{"formula": "Sc3CuIn3Si2", "sg": "P-62m", "xc": "PET-OMAD-S (machine-learned potential)", "lowest optical phonon at the zone centre (negative if imaginary) [cm⁻¹]": 91.77}
{"formula": "monoclinic ScInS3", "sg": "P2_1/m, #11", "case": "under uniaxial strain of +0.75% in the [010] direction", "xc": "rVV10", "lowest optical phonon at the zone centre (negative if imaginary) [cm⁻¹]": 28.35}
{"formula": "cubic Na2Rh", "sg": "Fm-3m, #225", "case": "at a pressure of 4 GPa", "xc": "CHGNet 0.3.0 (machine-learned potential)", "lowest optical phonon at the zone centre (negative if imaginary) [cm⁻¹]": 167.8}
{"formula": "cubic Ba2InPO6", "sg": "Fm-3m, #225", "case": "+1.5% (001) biaxial strain", "xc": "PET-OMat-S (machine-learned potential)", "lowest optical phonon at the zone centre (negative if imaginary) [cm⁻¹]": 123.6}
{"formula": "orthorhombic In2BiSbS6", "sg": "Pmn2_1, #31", "case": "+1.5% (100) biaxial strain", "xc": "HSE06", "lowest optical phonon at the zone centre (negative if imaginary) [cm⁻¹]": 18.78}
{"formula": "tetragonal CsAgH2I4", "sg": "I422, #97", "xc": "LDA", "lowest optical phonon at the zone centre (negative if imaginary) [cm⁻¹]": -72.89}
{"formula": "orthorhombic CdZn4Se3Te2", "sg": "Imm2, #44", "xc": "PET-OMat-S (machine-learned potential)", "lowest optical phonon at the zone centre (negative if imaginary) [cm⁻¹]": 36.13, "mean lattice thermal conductivity at 300 K [W/(m K)]": 4.919, "mean lattice thermal conductivity at 300 K with a single isotope of each element [W/(m K)]": 5.042}
{"formula": "gamma-TiCu", "sg": "P4/nmm", "case": "-2.4% biaxial strain in the (100) plane", "xc": "EAM (force field)", "lowest optical phonon at the zone centre (negative if imaginary) [cm⁻¹]": 159.0}